Calculated properties

aqueous cleavage of the Sn-O bond of Sn(OH)3-OGa(OH)2(H2O) (a cluster model of an oxide of In, Ga, Zn or Sn, such as IGZO or ITO) by HF2⁻, 3 further explicit waters, etchant at 1 mol/L, a path on which the metal first binds the new group | ωB97M-V/C-PCM//B3LYP-D4 (remark: this method missed its lab check; includes the metal's uptake of water; the metal may hold too few waters; forms with a further bridge, which can be much lower, were left out) | relative Gibbs energy of the pre-reactive complex (25 °C, separated reactants as zero): -71.6 kJ mol⁻¹ | first transition-state free energy referenced to the reactants at infinite separation (tin–fluorine bond formation, 25 °C): -20.0 kJ mol⁻¹ | Gibbs free energy of the intermediate (bond intact, new non-water ligand on the metal) relative to the separated reactants at 25 °C: -103.4 kJ mol⁻¹ | free energy of the second transition state (Sn–O bond breaking) relative to the isolated reactants at 25 °C: -59.5 kJ mol⁻¹ | Gibbs free energy of the product complex relative to the separated reactants at 25 °C: -111.3 kJ mol⁻¹
aqueous cleavage of the Si-O bond of SiF3-OB(OH)3⁻ (a cluster model of borosilicate glass) by F⁻, 3 further explicit waters, etchant at 1 mol/L, associative path | r2SCAN-D4/SMD//B3LYP-D4 (remark: this method missed its lab check; continuum solvation is poor at so high a charge) | relative Gibbs energy of the pre-reactive complex (25 °C, separated reactants as zero): 28.9 kJ mol⁻¹ | first transition-state free energy referenced to the reactants at infinite separation (silicon–fluorine bond formation, 25 °C): 34.1 kJ mol⁻¹ | G(first intermediate, adduct) − G(separated reactants) at 25 °C: -5.9 kJ mol⁻¹ | ΔG of TS2 vs. separated reactants (Si–O formation, 25 °C): 25.4 kJ mol⁻¹ | ΔG of the second intermediate vs. separated reactants (adduct, 25 °C): 7.2 kJ mol⁻¹ | Gibbs free energy of TS3 (2 H transfers) relative to the separated reactants at 25 °C: 29.2 kJ mol⁻¹
the aqueous oxidation of the Si-Si bond of SiH(SiH3)2-SiH3 (a cluster model of silicon) by H2O2 with H3O⁺, 3 further explicit waters, etchant at 1 mol/L, its parts already together, one-step oxidation | ωB97M-V/SMD//B3LYP-D4 (remark: this method missed its lab check) | relative Gibbs energy of the pre-reactive complex (25 °C, separated reactants as zero): 23.7 kJ mol⁻¹ | Gibbs energy of the transition state relative to the separated reactants (2 Si-O bonds form, Si-Si breaks, O-O breaks and 2 H transfers, 25 °C): 142.5 kJ/mol | Gibbs free energy of the product complex relative to the separated reactants at 25 °C: -466.8 kJ mol⁻¹
aqueous cleavage of the Al-O bond of Al(OH)2(H2O)-OSi(OH)3 (a cluster model of a silicate of Al) by acetic acid, 3 further explicit waters, etchant at 1 mol/L, a path on which the metal first binds the new group | LC-ωPBE-D3(BJ)/SMD//B3LYP-D4 (remark: this method missed its lab check; includes the metal's uptake of water; the metal may hold too few waters; forms with a further bridge, which can be much lower, were left out) | relative Gibbs energy of the pre-reactive complex (25 °C, separated reactants as zero): -15.5 kJ mol⁻¹ | first transition-state free energy referenced to the reactants at infinite separation (aluminum–oxygen bond formation, 25 °C): -5.0 kJ mol⁻¹ | ΔG of the first intermediate (bond unbroken, new non-aqua ligand on the metal) vs. separated reactants at 25 °C: -17.4 kJ mol⁻¹ | ΔG of TS2 vs. separated reactants (H transfer, 25 °C): -2.2 kJ mol⁻¹ | Gibbs energy of the 2nd intermediate with respect to the infinitely separated reactants at 25 °C (bond retained, new group other than water coordinated to the metal): -1.5 kJ mol⁻¹ | Gibbs free energy change from the isolated reactants to transition state 3 (aluminum–oxygen bond scission) at 25 °C: 19.2 kJ mol⁻¹
breaking of the Si-N bond by HF2⁻(aq) in SiN_x modeled as the cluster Si(NHSiH3)(NH2)2-NHSiH3, 3 further explicit waters, etchant at 1 mol/L, associative path | ωB97M-V/C-PCM//B3LYP-D4 (remark: this method missed its lab check) | relative Gibbs energy of the pre-reactive complex (25 °C, separated reactants as zero): 37.6 kJ mol⁻¹ | first transition-state free energy referenced to the reactants at infinite separation (silicon–fluorine bond formation, 25 °C): 48.4 kJ mol⁻¹ | G(first intermediate, adduct) − G(separated reactants) at 25 °C: -12.6 kJ mol⁻¹ | Gibbs energy ΔG at 25 °C of transition state 2 (2 hydrogen transfers) referenced to infinitely separated reactants: 50.0 kJ mol⁻¹ | ΔG of the second intermediate vs. separated reactants (adduct, 25 °C): 47.9 kJ mol⁻¹ | free energy of adduct intermediate IM3 with respect to the isolated reactants at 25 °C: 53.3 kJ mol⁻¹
the aqueous cleavage of the Si-O bond of Si(OH)3-OH by OH⁻, 3 further explicit waters, etchant at 1 mol/L, associative path | ωB97M-V/SMD//B3LYP-D4 (remark: this method missed its lab check) | relative Gibbs energy of the pre-reactive complex (25 °C, separated reactants as zero): -9.1 kJ mol⁻¹ | first transition-state free energy referenced to the reactants at infinite separation (silicon–oxygen bond formation, 25 °C): 40.3 kJ mol⁻¹ | G(adduct intermediate) − G(separated reactants) at 25 °C: 11.8 kJ mol⁻¹ | free energy of the second transition state (Si–O bond breaking) relative to the isolated reactants at 25 °C: 37.3 kJ mol⁻¹ | Gibbs free energy of the product complex relative to the separated reactants at 25 °C: -11.2 kJ mol⁻¹
F⁻-mediated splitting of SiH(GeH3)F-GeH3 (SiGe model cluster) at its Si–Ge bond under aqueous conditions, 3 further explicit waters, etchant at 1 mol/L, associative path | ωB97M-V/SMD//B3LYP-D4 (remark: this method missed its lab check) | relative Gibbs energy of the pre-reactive complex (25 °C, separated reactants as zero): 30.7 kJ mol⁻¹ | G(first intermediate, adduct) − G(separated reactants) at 25 °C: 1.4 kJ mol⁻¹ | free energy of the second transition state (Si–Ge bond breaking) relative to the isolated reactants at 25 °C: 36.7 kJ mol⁻¹ | free energy of intermediate 2, with the bond cleaved and a new group on the centre, relative to the isolated reactants at 25 °C: 30.0 kJ mol⁻¹ | Gibbs free energy change ΔG from the free reactants to the 3rd intermediate (bond broken, central atom bearing a new group) at 25 °C: 32.9 kJ mol⁻¹ | Gibbs free energy of the fourth transition state (H transfer) relative to the separated reactants at 25 °C: 34.8 kJ mol⁻¹
aqueous cleavage of the Si-Si bond of SiH2(OH)-SiH2PH2 (a cluster model of phosphorus-doped silicon) by HF, 3 further explicit waters, etchant at 1 mol/L, associative path | r2SCAN-D4/SMD//B3LYP-D4 (remark: this method missed its lab check) | relative Gibbs energy of the pre-reactive complex (25 °C, separated reactants as zero): 20.2 kJ mol⁻¹ | Gibbs free energy difference ΔG at 25 °C of transition state 1 (Si-F formation accompanied by H transfer) with respect to the sum of the isolated reactants: 57.0 kJ mol⁻¹ | G(adduct intermediate) − G(separated reactants) at 25 °C: 47.0 kJ mol⁻¹ | G(TS2) − G(separated reactants) for Si–Si breaking with 2 H transfers at 25 °C: 83.4 kJ mol⁻¹ | Gibbs free energy of the product complex relative to the separated reactants at 25 °C: -86.5 kJ mol⁻¹
SiF2-Si + HF reaction in water (Si–Si cleavage, (100)-like edge of the H-capped Si10 cage), 3 further explicit waters, etchant at 1 mol/L, associative path | r2SCAN-D4/SMD//B3LYP-D4 (remark: this method missed its lab check) | relative Gibbs energy of the pre-reactive complex (25 °C, separated reactants as zero): 31.8 kJ mol⁻¹ | G(adduct intermediate) − G(separated reactants) at 25 °C: 19.9 kJ mol⁻¹ | G(TS2) − G(separated reactants) for Si–Si breaking with 2 H transfers at 25 °C: 53.6 kJ mol⁻¹ | Gibbs free energy of the product complex relative to the separated reactants at 25 °C: -72.2 kJ mol⁻¹
the aqueous cleavage of the Si-N bond of Si(OSiH3)2(OH)-NHSiH3 (a cluster model of silicon oxynitride) by HF with H3O⁺, 3 further explicit waters, etchant at 1 mol/L, its parts already together, associative path | ωB97M-V/C-PCM//B3LYP-D4 (remark: this method missed its lab check) | relative Gibbs energy of the pre-reactive complex (25 °C, separated reactants as zero): 9.2 kJ mol⁻¹ | Gibbs free energy difference ΔG at 25 °C of transition state 1 (Si-F formation accompanied by H transfer) with respect to the sum of the isolated reactants: 23.1 kJ mol⁻¹ | G(adduct intermediate) − G(separated reactants) at 25 °C: -6.6 kJ mol⁻¹ | free energy of the second transition state (Si–N bond breaking) relative to the isolated reactants at 25 °C: 6.9 kJ mol⁻¹ | Gibbs free energy of the product complex relative to the separated reactants at 25 °C: -64.3 kJ mol⁻¹
the aqueous cleavage of the In-Sb bond of InCl2(H2O)-SbH2 (a cluster model of InSb) by HBr, 3 further explicit waters, etchant at 1 mol/L, its parts already together, a path on which the metal first binds the new group | PBE0-D3(BJ)/SMD//B3LYP-D4 (remark: this method missed its lab check; includes the metal's uptake of water; the metal may hold too few waters) | relative Gibbs energy of the pre-reactive complex (25 °C, separated reactants as zero): 14.9 kJ mol⁻¹ | first transition-state free energy referenced to the reactants at infinite separation (indium–bromine bond formation, 25 °C): 27.0 kJ mol⁻¹ | ΔG of the first intermediate (bond unbroken, new non-aqua ligand on the metal) vs. separated reactants at 25 °C: -20.4 kJ mol⁻¹ | ΔG of TS2 vs. separated reactants (H transfer, 25 °C): 61.1 kJ mol⁻¹ | Gibbs energy of the 2nd intermediate with respect to the infinitely separated reactants at 25 °C (bond retained, new group other than water coordinated to the metal): 33.1 kJ mol⁻¹ | Gibbs free energy change from the isolated reactants to transition state 3 (indium–antimony bond scission) at 25 °C: 41.1 kJ mol⁻¹
aqueous cleavage of the Si-O bond of Si(OH)2-O in the ring Si(OH)2O(SiH2O)2 (a cluster model of strained SiO2) by water (helped by H3PO4), 3 further explicit waters, etchant at 1 mol/L, associative path | LC-ωPBE-D3(BJ)/SMD//B3LYP-D4 (remark: this method missed its lab check) | relative Gibbs energy of the pre-reactive complex (25 °C, separated reactants as zero): 23.3 kJ mol⁻¹ | first transition-state free energy referenced to the reactants at infinite separation (silicon–oxygen bond formation, 25 °C): 69.5 kJ mol⁻¹ | G(first intermediate, adduct) − G(separated reactants) at 25 °C: 62.9 kJ mol⁻¹ | ΔG of the second intermediate vs. separated reactants (adduct, 25 °C): 65.0 kJ mol⁻¹ | ΔG(TS3, Si–O cleavage + H transfer) vs. separated reactants at 25 °C: 77.9 kJ mol⁻¹ | Gibbs free energy of the product complex relative to the separated reactants at 25 °C: 14.1 kJ mol⁻¹
breaking of the silicon-silicon bond in Si(SiH3)2(OH)-SiH3 (a molecular model of silicon) by HCl under aqueous conditions, 3 further explicit waters, etchant at 1 mol/L, its parts already together, direct path with no adduct | ωB97M-V/C-PCM//B3LYP-D4 (remark: this method missed its lab check) | relative Gibbs energy of the pre-reactive complex (25 °C, separated reactants as zero): 16.6 kJ mol⁻¹ | transition-state free energy relative to infinitely separated reactants at 25 °C (Si–Cl bond forms as Si–Si bond breaks, with 2 H transfers): 132.5 kJ mol⁻¹ | Gibbs free energy of the product complex relative to the separated reactants at 25 °C: -57.1 kJ mol⁻¹
aqueous cleavage of the Si-Si bond of SiH(OH)-SiH2 in the ring SiH(OH)(SiH2)4 (a cluster model of amorphous silicon) by F⁻, 3 further explicit waters, etchant at 1 mol/L, associative path | LC-ωPBE-D3(BJ)/SMD//B3LYP-D4 (remark: this method missed its lab check) | relative Gibbs energy of the pre-reactive complex (25 °C, separated reactants as zero): 26.1 kJ mol⁻¹ | first transition-state free energy referenced to the reactants at infinite separation (silicon–fluorine bond formation, 25 °C): 41.2 kJ mol⁻¹ | G(first intermediate, adduct) − G(separated reactants) at 25 °C: 36.5 kJ mol⁻¹ | free energy of the second transition state (Si–Si bond breaking) with respect to the isolated reactants at 25 °C: 61.7 kJ mol⁻¹ | free energy of intermediate 2, with the bond cleaved and a new group on the centre, relative to the isolated reactants at 25 °C: 54.7 kJ mol⁻¹ | ΔG‡ for H transfer via TS3 measured from the separated reactants at 25 °C: 50.8 kJ mol⁻¹
aqueous-phase peracetic acid oxidation of the Si-Sn bond in a SiH2(OH)-SnH3 cluster representing SiGeSn, 3 further explicit waters, etchant at 1 mol/L, multistep oxidation | LC-ωPBE-D3(BJ)/SMD//B3LYP-D4 (remark: this method missed its lab check) | relative Gibbs energy of the pre-reactive complex (25 °C, separated reactants as zero): 14.1 kJ mol⁻¹ | ΔG‡(TS1) relative to separated reactants (Si–O formation + 2 H transfers, 25 °C): 65.8 kJ mol⁻¹ | G(adduct intermediate) − G(separated reactants) at 25 °C: 63.8 kJ mol⁻¹ | Gibbs free energy of TS2 (Sn–O bond formation, Si–Sn and O–O bond cleavage, H transfer) relative to the separated reactants at 25 °C: 77.6 kJ mol⁻¹ | Gibbs free energy of the product complex relative to the separated reactants at 25 °C: -446.3 kJ mol⁻¹
hydrolysis of the Si–C bond in Si(OH)2F-CH2SiH3 (a cluster model of SiC or SiCO) by water in aqueous solution, 3 further explicit waters, in pure water, associative path | LC-ωPBE-D3(BJ)/SMD//B3LYP-D4 (remark: this method missed its lab check) | relative Gibbs energy of the pre-reactive complex (25 °C, separated reactants as zero): 11.3 kJ mol⁻¹ | G(adduct intermediate) − G(separated reactants) at 25 °C: 81.9 kJ mol⁻¹ | Gibbs free energy of TS2 (Si–C bond cleavage with 3 H transfers) relative to the separated reactants at 25 °C: 171.5 kJ mol⁻¹ | Gibbs free energy of the product complex relative to the separated reactants at 25 °C: -59.0 kJ mol⁻¹
acid hydrolysis of the P-O bond in PH(O)(OCH2CH3)-OCH2CH3 by aqueous H3O⁺, 3 further explicit waters, etchant at 1 mol/L, associative path | PBE0-D3(BJ)/SMD//B3LYP-D4 (remark: this method missed its lab check; probably too high, as the hydronium must stay beside the bond) | relative Gibbs energy of the pre-reactive complex (25 °C, separated reactants as zero): 14.9 kJ mol⁻¹ | first transition-state free energy referenced to the reactants at infinite separation (phosphorus–oxygen bond formation, 25 °C): 124.1 kJ mol⁻¹ | G(first intermediate, adduct) − G(separated reactants) at 25 °C: 97.1 kJ mol⁻¹ | ΔG of TS2 vs. separated reactants (H transfer, 25 °C): 98.0 kJ mol⁻¹ | ΔG of the second intermediate vs. separated reactants (adduct, 25 °C): 98.8 kJ mol⁻¹
the aqueous oxidation of the Si-H bond of Si(OSiH3)2(SiH3)-H (a cluster model of silicon's native oxide) by H2O2, 3 further explicit waters, etchant at 1 mol/L, multistep oxidation | ωB97M-V/SMD//B3LYP-D4 (remark: this method missed its lab check) | relative Gibbs energy of the pre-reactive complex (25 °C, separated reactants as zero): 35.3 kJ mol⁻¹ | G(adduct intermediate) − G(separated reactants) at 25 °C: 76.4 kJ mol⁻¹ | relative Gibbs energy of TS2 at 25 °C (forming H-O, breaking Si-H and O-O, transferring H, separated reactants = 0): 117.3 kJ mol⁻¹ | Gibbs free energy of the product complex relative to the separated reactants at 25 °C: -432.9 kJ mol⁻¹
breaking of the Si-N bond by H2F3⁻(aq) in SiN_x modeled as the cluster SiF3-NHSiH3, 3 further explicit waters, etchant at 1 mol/L, associative path | ωB97M-V/C-PCM//B3LYP-D4 (remark: this method missed its lab check) | relative Gibbs energy of the pre-reactive complex (25 °C, separated reactants as zero): 27.4 kJ mol⁻¹ | Gibbs free energy difference ΔG at 25 °C of transition state 1 (Si-F formation accompanied by H transfer) with respect to the sum of the isolated reactants: 36.9 kJ mol⁻¹ | G(first intermediate, adduct) − G(separated reactants) at 25 °C: -12.5 kJ mol⁻¹ | ΔG of TS2 vs. separated reactants (H transfer, 25 °C): 6.7 kJ mol⁻¹ | ΔG of the second intermediate vs. separated reactants (adduct, 25 °C): -15.7 kJ mol⁻¹ | ΔG‡ for Si-O bond formation via TS3 measured from the separated reactants at 25 °C: -7.6 kJ mol⁻¹
reaction Si(OH)2F-OSi(OH)3 + HF + H3PO4 (aq, Si-O cleavage, SiO2 cluster model), 3 further explicit waters, etchant at 1 mol/L, its parts already together, associative path | PBE0-D3(BJ)/SMD//B3LYP-D4 (remark: this method missed its lab check) | relative Gibbs energy of the pre-reactive complex (25 °C, separated reactants as zero): 8.5 kJ mol⁻¹ | Gibbs free energy difference ΔG at 25 °C of transition state 1 (Si-F formation accompanied by H transfer) with respect to the sum of the isolated reactants: 40.3 kJ mol⁻¹ | G(first intermediate, adduct) − G(separated reactants) at 25 °C: 20.9 kJ mol⁻¹ | ΔG of TS2 vs. separated reactants (H transfer, 25 °C): 40.2 kJ mol⁻¹ | ΔG of the second intermediate vs. separated reactants (adduct, 25 °C): 37.4 kJ mol⁻¹ | Gibbs free energy of the product complex relative to the separated reactants at 25 °C: 5.8 kJ mol⁻¹
aqueous cleavage of the In-N bond of [In(OH)3-NH2]⁻ (a cluster model of InN in an alkali) by F⁻, 3 further explicit waters, etchant at 1 mol/L, a path on which the metal first binds the new group | ωB97M-V/SMD//B3LYP-D4 (remark: this method missed its lab check; continuum solvation is poor at so high a charge; includes the metal's uptake of water; the metal may hold too few waters) | relative Gibbs energy of the pre-reactive complex (25 °C, separated reactants as zero): -17.1 kJ mol⁻¹ | first transition-state free energy referenced to the reactants at infinite separation (indium–fluorine bond formation, 25 °C): -1.6 kJ mol⁻¹ | Gibbs free energy of the intermediate (bond intact, new non-water ligand on the metal) relative to the separated reactants at 25 °C: -23.3 kJ mol⁻¹ | free energy of the second transition state (In–N bond breaking) relative to the isolated reactants at 25 °C: 3.4 kJ mol⁻¹ | Gibbs free energy of the product complex relative to the separated reactants at 25 °C: -9.9 kJ mol⁻¹
aqueous cleavage of the Ti-N bond of Ti(OOH)(OH)2-NHTi(OH)3 (a cluster model of titanium nitride in peroxide) by HF, 3 further explicit waters, etchant at 1 mol/L, a path on which the metal first binds the new group | r2SCAN-D4/SMD//B3LYP-D4 (remark: this method missed its lab check; includes the metal's uptake of water; the metal may hold too few waters; forms with a further bridge, which can be much lower, were left out) | relative Gibbs energy of the pre-reactive complex (25 °C, separated reactants as zero): 3.0 kJ mol⁻¹ | Gibbs free energy difference ΔG at 25 °C of transition state 1 (Ti-F formation accompanied by H transfer) with respect to the sum of the isolated reactants: 10.9 kJ mol⁻¹ | Gibbs free energy of the intermediate (bond intact, new non-water ligand on the metal) relative to the separated reactants at 25 °C: -42.5 kJ mol⁻¹ | free energy of the second transition state (Ti–N bond breaking) relative to the isolated reactants at 25 °C: -9.4 kJ mol⁻¹ | Gibbs free energy of the product complex relative to the separated reactants at 25 °C: -79.7 kJ mol⁻¹
the aqueous cleavage of the Si-N bond of Si(NH2)2F-NHSiH3 (a cluster model of silicon nitride) by water, 4 further explicit waters, in pure water, associative path | PBE0-D3(BJ)/SMD//B3LYP-D4 (remark: this method missed its lab check) | relative Gibbs energy of the pre-reactive complex (25 °C, separated reactants as zero): 12.0 kJ mol⁻¹ | first transition-state free energy referenced to the reactants at infinite separation (silicon–oxygen bond formation, 25 °C): 38.7 kJ mol⁻¹ | G(first intermediate, adduct) − G(separated reactants) at 25 °C: 30.5 kJ mol⁻¹ | ΔG of the second intermediate vs. separated reactants (adduct, 25 °C): 50.3 kJ mol⁻¹ | free energy of adduct intermediate IM3 with respect to the isolated reactants at 25 °C: -22.5 kJ mol⁻¹ | Gibbs free energy of the fourth transition state (H transfer) relative to the separated reactants at 25 °C: 25.9 kJ mol⁻¹
Si–H bond rupture in aqueous medium with F⁻ as the etching species (SiGe represented by the cluster Si(GeH3)(SiH3)2–H), 3 further explicit waters, etchant at 1 mol/L, associative path | ωB97M-V/SMD//B3LYP-D4 (remark: this method missed its lab check) | relative Gibbs energy of the pre-reactive complex (25 °C, separated reactants as zero): 35.2 kJ mol⁻¹ | first transition-state free energy referenced to the reactants at infinite separation (silicon–fluorine bond formation, 25 °C): 58.1 kJ mol⁻¹ | G(adduct intermediate) − G(separated reactants) at 25 °C: 48.7 kJ mol⁻¹ | free energy of the second transition state (Si–H bond breaking and hydrogen transfer) with respect to the isolated reactants at 25 °C: 130.7 kJ mol⁻¹ | Gibbs free energy of the product complex relative to the separated reactants at 25 °C: -7.2 kJ mol⁻¹
hydrolytic Si–O scission aided by NH3(aq) in the Si(CH3)3-OSiH3 cluster representing a low-k SiCOH dielectric, 3 further explicit waters, etchant at 1 mol/L, direct path with no adduct | r2SCAN-D4/SMD//B3LYP-D4 (remark: this method missed its lab check) | relative Gibbs energy of the pre-reactive complex (25 °C, separated reactants as zero): 26.3 kJ mol⁻¹ | Gibbs energy of the transition state relative to the separated reactants (Si-O forms, Si-O breaks and H transfer, 25 °C): 88.1 kJ/mol | Gibbs free energy of the product complex relative to the separated reactants at 25 °C: 21.5 kJ mol⁻¹
HF2⁻ attack on cluster-modeled low-k organosilicate (SiF3-CH3) in water with Si-C bond rupture, 4 further explicit waters, etchant at 1 mol/L, associative path | r2SCAN-D4/SMD//B3LYP-D4 (remark: this method missed its lab check) | relative Gibbs energy of the pre-reactive complex (25 °C, separated reactants as zero): 26.2 kJ mol⁻¹ | first transition-state free energy referenced to the reactants at infinite separation (silicon–fluorine bond formation, 25 °C): 35.3 kJ mol⁻¹ | G(first intermediate, adduct) − G(separated reactants) at 25 °C: -1.0 kJ mol⁻¹ | ΔG(TS2, Si–F formation + H transfer) vs. separated reactants at 25 °C: 23.4 kJ mol⁻¹ | ΔG of the second intermediate vs. separated reactants (adduct, 25 °C): 18.7 kJ mol⁻¹ | Gibbs energy of the third transition state relative to the separated reactants (Si-C breaks and 3 H transfers, 25 °C): 93.3 kJ/mol
reaction SiF3-OSi(OH)3 + HF + HCl (aq, Si-O cleavage, SiO2 cluster model), 3 further explicit waters, etchant at 1 mol/L, its parts already together, associative path | r2SCAN-D4/SMD//B3LYP-D4 (remark: this method missed its lab check) | relative Gibbs energy of the pre-reactive complex (25 °C, separated reactants as zero): 7.7 kJ mol⁻¹ | Gibbs free energy difference ΔG at 25 °C of transition state 1 (Si-F formation accompanied by H transfer) with respect to the sum of the isolated reactants: 22.9 kJ mol⁻¹ | G(first intermediate, adduct) − G(separated reactants) at 25 °C: 6.9 kJ mol⁻¹ | ΔG(TS2, Si–O formation + H transfer) vs. separated reactants at 25 °C: 26.7 kJ mol⁻¹ | ΔG of the second intermediate vs. separated reactants (adduct, 25 °C): 24.4 kJ mol⁻¹ | free energy of adduct intermediate IM3 with respect to the isolated reactants at 25 °C: 17.4 kJ mol⁻¹
Ge(OH)3-OSi(OH)3 + F⁻(aq) (Ge–O cleavage, SiGe oxide cluster model), 3 further explicit waters, etchant at 1 mol/L, associative path | ωB97M-V/SMD//B3LYP-D4 (remark: this method missed its lab check) | relative Gibbs energy of the pre-reactive complex (25 °C, separated reactants as zero): -6.4 kJ mol⁻¹ | first transition-state free energy referenced to the reactants at infinite separation (germanium–fluorine bond formation, 25 °C): 2.0 kJ mol⁻¹ | G(adduct intermediate) − G(separated reactants) at 25 °C: -12.9 kJ mol⁻¹ | free energy of the second transition state (Ge–O bond breaking) relative to the isolated reactants at 25 °C: 51.4 kJ mol⁻¹ | Gibbs free energy of the product complex relative to the separated reactants at 25 °C: -4.8 kJ mol⁻¹
wet-etch step in which aqueous HF2⁻ breaks the Ga-O bond of the Ga2O3 cluster model GaF2(H2O)-OGa(OH)2(H2O), 3 further explicit waters, etchant at 1 mol/L, a path on which the metal first binds the new group | ωB97M-V/SMD//B3LYP-D4 (remark: this method missed its lab check; includes the metal's uptake of water; the metal may hold too few waters; forms with a further bridge, which can be much lower, were left out) | relative Gibbs energy of the pre-reactive complex (25 °C, separated reactants as zero): -3.3 kJ mol⁻¹ | Gibbs free energy difference ΔG at 25 °C of transition state 1 (Ga-F formation accompanied by H transfer) with respect to the sum of the isolated reactants: -0.1 kJ mol⁻¹ | ΔG of the first intermediate (bond unbroken, new non-aqua ligand on the metal) vs. separated reactants at 25 °C: -35.6 kJ mol⁻¹ | ΔG of TS2 vs. separated reactants (Ga–F formation, 25 °C): -16.6 kJ mol⁻¹ | Gibbs energy of the 2nd intermediate with respect to the infinitely separated reactants at 25 °C (bond retained, new group other than water coordinated to the metal): -59.2 kJ mol⁻¹ | Gibbs free energy change from the isolated reactants to transition state 3 (gallium–oxygen bond scission) at 25 °C: -25.1 kJ mol⁻¹
aqueous Si–Si bond cleavage in Si(SiH3)2(OH)-SiH3 (a cluster model of silicon) by H2O with the assistance of H3PO4, 3 further explicit waters, etchant at 1 mol/L, direct path with no adduct | ωB97M-V/SMD//B3LYP-D4 (remark: this method missed its lab check; a structure keeps a stray imaginary mode) | relative Gibbs energy of the pre-reactive complex (25 °C, separated reactants as zero): 14.6 kJ mol⁻¹
the aqueous cleavage of the Si-N bond of Si(OH)3-NHSiH3 (a cluster model of silicon nitride) by acid hydrolysis with H3O⁺, 3 further explicit waters, etchant at 1 mol/L, associative path | ωB97M-V/SMD//B3LYP-D4 (remark: this method missed its lab check) | relative Gibbs energy of the pre-reactive complex (25 °C, separated reactants as zero): 26.3 kJ mol⁻¹ | first transition-state free energy referenced to the reactants at infinite separation (silicon–oxygen bond formation, 25 °C): 36.0 kJ mol⁻¹ | G(first intermediate, adduct) − G(separated reactants) at 25 °C: 21.7 kJ mol⁻¹ | ΔG of the second intermediate vs. separated reactants (adduct, 25 °C): 37.2 kJ mol⁻¹ | Gibbs free energy change from the isolated reactants to transition state 3 (silicon–nitrogen bond scission) at 25 °C: 42.5 kJ mol⁻¹ | Gibbs free energy of the product complex relative to the separated reactants at 25 °C: -28.2 kJ mol⁻¹
silicon nitride wet-etch step in which aqueous HF with H3PO4 breaks the Si-N bond of the model cluster SiF3-NHSiH3, 3 further explicit waters, etchant at 1 mol/L, its parts already together, associative path | ωB97M-V/SMD//B3LYP-D4 (remark: this method missed its lab check) | relative Gibbs energy of the pre-reactive complex (25 °C, separated reactants as zero): 27.2 kJ mol⁻¹ | Gibbs free energy difference ΔG at 25 °C of transition state 1 (Si-F formation accompanied by H transfer) with respect to the sum of the isolated reactants: 34.3 kJ mol⁻¹ | G(first intermediate, adduct) − G(separated reactants) at 25 °C: 4.8 kJ mol⁻¹ | ΔG of TS2 vs. separated reactants (H transfer, 25 °C): 9.1 kJ mol⁻¹ | ΔG of the second intermediate vs. separated reactants (adduct, 25 °C): -18.4 kJ mol⁻¹ | ΔG‡ for Si-O bond formation via TS3 measured from the separated reactants at 25 °C: -13.9 kJ mol⁻¹